HSE06 predicts that LaRuAsO (100) (P4/nmm) (4.1 Å film) (remark: doubtful: it includes the strain energy of another functional's geometry) has a surface energy of 1.32 J/m2. EAM (force field) gives AgAl (100) (P4/mmm) (7.1 Å film) a surface energy of 1.09 J/m2. PBEsol gives BaCu2HfSe4 (010) (I222) (11.5 Å film) a surface energy of 0.16 J/m2. PET-OMat-S (machine-learned potential) predicts that NiCuF6 (11-20) (R-3) (12.2 Å film) has a surface energy of 0.52 J/m2.